Compound; System; Method; Remark; Result
amorphous Ga-Zn-O with Ga:Zn = 5:1; "O atom (bonded to 2 Ga and 1 Zn; 3.28 Å from the defect) at an O vacancy holding one H (charge -1; as H on metal; the missing O was bonded to 3 Ga; nearest metals Ga at 1.8 Å, Ga at 1.8 Å, Ga at 1.9 Å, Zn at 3.6 Å and Ga at 3.6 Å)"; r2SCAN meta-GGA; "such values missed their lab check; a learned potential made the glass; metals trap two of the electrons"; "quadrupole coupling C_Q of ¹⁷O 4.25 MHz; field-gradient asymmetry η 0.45"
amorphous SiC:H dielectric whose H atomic fraction is 42% (represented by Si40C44H60); reaction Si-Si + CH3OH → Si-OCH3 + H-Si of one molecule with one Si-Si bond, at one 2.47 Å bond picked as typical, with the attacked Si bonded to 3 C and 1 Si, and the leaving Si to 3 C and 1 Si at angles of 94°, 119° and 126° to the bond; r²SCAN on r²SCAN+rVV10 geometries; "not checked against measurements; the glass is a bond-switching model"; energy of the molecule beside the bond before it reacts (relative to the free gas and the empty glass) 2.40 eV